Simulation summary

Formula, Space group, Case, Functional, Remark, Result
Fe6Al2GaB6, C2/m, -, r2SCAN meta-GGA, -, density of states within about 0.4 eV of the Fermi level 0.213 states/eV per atom; spin polarisation near the Fermi level 16.16 %; largest spin moment on one atom 1.625 μB; energy of mixing from Fe2AlB2 and Fe2GaB2 in the Cmmm structure -1.269 meV/atom
SC16 gallium monoarsenide, -, "Bi_As defect, 1 out of 16", HSE06 hybrid DFT, doubtful: it includes the strain energy of another functional's geometry, substitution energy 1.07 eV
Ga4CoBa, "Pmma, no. 51", "Au_Co defect, 1 out of 4", OFR2, doubtful: it includes the strain energy of another functional's geometry, substitution energy 0.13 eV
Hf5C4N, "C2/m, no. 12", "Zr_Hf defect (site 1 of 3), 1 out of 15", HSE06 hybrid DFT, -, density of states within about 0.4 eV of the Fermi level 0.118 states/eV per atom
GaRhLi2, "F-43m, no. 216", "V_Li^{×} defect (next to 4 Ga and 4 Li), periodic cell with 32 atoms", DFT (PBEsol), -, density of states within about 0.4 eV of the Fermi level 0.334 states/eV per atom
Sn3Ge3Si8, "P1, no. 1", "Ge_Si^{×} defect (site 2 of 8), 42-atom supercell, referenced to the pure elements", r2SCAN meta-GGA, doubtful: it includes the strain energy of another functional's geometry, formation energy -0.04 eV
NiCoRu, "C2/m, no. 12", "(100) slab, thickness t = 5.2 Å", SOGGA, -, net magnetic moment 0.54 μB per atom
NiCo2Fe3, "P3m1, no. 156", "(11-20) slab, thickness t = 7.3 Å", MEAM (force field), not the ground state, surface energy 2.21 J/m²